DFT results

[r2SCAN+rVV10//rev-vdW-DF2] reaction Al(Me-amd)(C2H5)* → Al(Me-amd)* + C2H5* on Al/Cu-terminated θ-CuAl2(101), Me-amd: N,N'-dimethylacetamidinate (remark: this method puts whole depositions too far uphill): energy of reaction with all species adsorbed separately = 0.00 eV